DFT results

the gas-phase ion-pair formation e⁻ + SnH2(PMe3) → SnH2⁻ + PMe3⁺ + e⁻
functional: ωB97M-V//ωB97X-D3(BJ)
remark: not checked against measurements
minimum energy thermochemically required for the reaction at 0 K: 7.78 eV

low-cristobalite SiO2(101) (single-silanol coverage: 4.9 nm⁻²), band of the O-H stretch of hydrogen-bonded OH bonded to Si (the higher in wavenumber of 2 such; one mode per cell) at the reacting site after the step O-SiH2I* + H2O → O-SiH2(OH)* + HI (earlier: SiH2I2 binds at O-H and loses I as HI), supercell cross-section 1.6 nm²
functional: rev-vdW-DF2
remark: such values missed their lab check in r2SCAN+rVV10; the product may have lower forms
harmonic frequency ω: 3467 cm⁻¹

AlH on the mixed aluminum/scandium-terminated Al3Sc (111) surface
functional: optB88-vdW//rev-vdW-DF2
remark: the same calculation in rev-vdW-DF2 missed its lab check
formation energy from bulk Al and gaseous H2: -0.22 eV

gaseous Mn(allyl)2, name: bis(allyl)manganese
functional: B2GP-PLYP-D3(BJ)//ωB97X-D3(BJ)
remark: not checked against measurements; a ground state's spin is unsure; spin-contaminated
vertical ionization potential: 6.51 eV
adiabatic ionization energy (rearranged cation): 6.16 eV
adiabatic EA: 0.36 eV

a-Si3N4 surface bearing 4.3 NH2 groups and 4.3 NH groups per nm², 3-hexyne adsorbed, simulation cell cross-section 1.16 nm²
functional: transition-state theory on rev-vdW-DF2//r2SCAN+rVV10
remark: not checked against measurements; one patch of a glass that a learned potential made; the slab has a lower form
Arrhenius activation energy for molecular desorption (250 °C): 0.59 eV
lg(k_des/s⁻¹), molecular desorption, T = 150 °C: 9.9
lg(k_des/s⁻¹), molecular desorption, T = 250 °C: 11.2
lg(k_des/s⁻¹), molecular desorption, T = 350 °C: 12.1
lg(k_des/s⁻¹), molecular desorption, T = 450 °C: 12.8

Al1 Ni1 (Pm-3m, #221), Sc substituting for Al at the (112) antiphase boundary, fault vector 1/2[11-1]
functional: RPBE on r2SCAN geometries
remark: not checked against measurements
E_seg at the site nearest the fault plane, negative for binding: -0.260 eV

amorphous Al2O3 with 7.2 OH per nm², MoO2Br2 adsorbed on a full inhibitor layer of (dimethylamino)trimethylsilane (bound by SiMe3(NMe2) + H* → SiC3H9* + C2H7N; 2.7 per nm²), less one molecule per cell,, 1.11 nm² cell, gas at 10 Pa
functional: transition-state theory on optB88-vdW//r2SCAN+rVV10
remark: not checked against measurements; one patch of a glass that a learned potential made; the slab has a lower form; with estimated vibrations
log10 of the equilibrium fractional coverage of the molecular (non-dissociated) precursor state at 400 °C, ignoring its reactions: -2.4

Hf1 O4 Zr1 (P-1, #2), N at an interstitial site, atomically ordered alloy, growth limit most favourable to defect formation, nitrogen chemical potential of -1.03 eV measured from the element
functional: r2SCAN with HSE06 band edges
remark: a lower state may be missing; not checked against measurements
defect formation energy with E_F halfway between the VBM and CBM: 5.35 eV

the gas-phase dissociative ionization e⁻ + RuF2Cl → RuF2⁺ + Cl + 2 e⁻
functional: CCSD(T)//ωB97X-D3(BJ)
remark: not checked against measurements
minimum energy thermochemically required for the reaction at 0 K: 12.84 eV

a-Al2O3/a-InGaZn4O7 interface with a nearby oxygen vacancy, with the Fermi level at the a-InGaZn4O7 VBM and O2 molecules as reference state, 3.8 Å into a-InGaZn4O7 from interface 2, bonds to 1 gallium, 1 indium and 1 zinc
functional: HISS
remark: one site in one model; the defect moves or rebonds away from this site; a nearby site is lower; a lower state of another sort isn't counted; not converged with the cell's size; a lower structure may be missing; not checked against measurements
ΔE_f, charge state +2: -0.57 eV

amorphous GaZnO_x (Ga/Zn = 1/5), Ga atom (neighbours O at 1.80, 1.83 and 1.89 Å; nearest metal Ga at 2.67 Å; 1.67 Å from the defect) with the most spin in its sphere at an O vacancy (charge +1; the missing O was bonded to 2 Ga and 1 Zn; nearest metals Ga at 1.4 Å, Ga at 1.7 Å, Zn at 2.6 Å, Zn at 3.1 Å and Zn at 3.2 Å)
functional: DFT-r2SCAN
remark: a learned potential made the glass; the structure isn't a minimum in HSE06; this form is never the stable one in HSE06
local s spin magnetization inside the PAW sphere: 0.042 electrons
p-orbital spin population in the atom's PAW sphere: 0.089 electrons
d spin density integrated over the atom's PAW sphere: 0.014 electrons

a-In–Ga–Zn–O with cation ratio In:Ga:Zn = 3:1:1, In atom (bonded to 5 O; 3.81 Å from the defect) at an O vacancy holding one H (charge +1; as H on metal; the missing O was bonded to 3 In and 1 Ga; nearest metals Ga at 2.0 Å, In at 2.3 Å, In at 2.4 Å, In at 2.5 Å and In at 2.9 Å)
functional: DFT-r2SCAN
remark: not checked against measurements; a learned potential made the glass; without the cell's charged background, about 0.2 eV higher per unit of positive charge; with the core hole its sign may differ
initial-state contribution to the In 1s binding energy shift from the average over In atoms in the defect-free film: 0.20 eV
initial-state contribution to the In 1s binding energy shift, referenced to the same atom with no defect present: 0.11 eV

clean Mo(110), C atom (in C10H14CuO4; bonded to H and 2 C, and to Mo of the surface) of the adsorbed product of the step Cu(acac)2 → Cu(acac)* + acac*, surface concentration Γ = 0.89 nm⁻²
functional: r2SCAN+rVV10
remark: the product may have lower forms
carbon–hydrogen bond length: 1.08 Å
min. C-C bond distance: 1.42 Å
maximum C–C bond length: 1.46 Å
interatomic distance of the C-Mo bond (adsorbate to substrate): 2.26 Å
height above the topmost non-hydrogen atom of the adsorbate-free surface: 2.3 Å

the aqueous conversion of [LaCl(H2O)7]²⁺ (square antiprismatic, singlet) to [LaCl(H2O)6]²⁺ (capped octahedral, singlet), balanced by liquid water
functional: LC-ωPBE-D3(BJ)/SMD//B3LYP-D4 with no outer waters
remark: not checked against measurements
ΔG°(25 °C): 3.8 kJ mol⁻¹

bare amorphous InGaZnO4, C atom (bonded to 3 H and Al; C-Al 1.95 Å) of intact adsorbed AlMe3, coverage 0.86 per nm²
functional: PBEsol ΔSCF on r2SCAN+rVV10 geometries
remark: not checked against measurements; one small patch, and a learned potential made the glass; at best metastable, as a reacted form is lower
C 1s CLS (reference: C bonded to 3 H and Al in TMAl gas): -0.52 eV

outward F diffusion at Cu(111), 2.0 F atoms/nm², from the most stable subsurface site within 2.15 Å of the surface to the most stable surface site
functional: RPBE on rescaled rev-vdW-DF2 geometries
remark: not checked against measurements
overall electronic energy barrier (w/o ZPVE): 0.01 eV